According to Boltzmann equation in r2SCAN+U+rVV10, LiMoF4 (space group P21/c) (temperature: 300) (remark: without scattering by spins) has a r2SCAN+U+rVV10 mean lattice thermal conductivity κl at room temperature of 2.8 W/mK, a lattice thermal conductivity along the least conductive direction at room temperature (BTE, r2SCAN+U) of 2.13 W/mK and a κL,max/κL,min at room temperature from the r²SCAN+U phonon BTE of 1.64. At the DFT-r2SCAN level, YInTeSe (space group R3m) shows a net spin moment of 0.00 Bohr magnetons per atom. At the r2SCAN's bands fitted to HSE06's (with spin-orbit coupling) level, YGeTe3 (space group Cmc21) (temperature: 900, bands: hse06, carriers: holes, doping: 19) shows a HSE06 band gap of the underlying bands, including spin–orbit coupling of 1.00 eV. At the DFT-r2SCAN level, Ti8C4N3 (space group C2/m) shows an electron-phonon resistivity at 300 K of 24.6 μΩ·cm.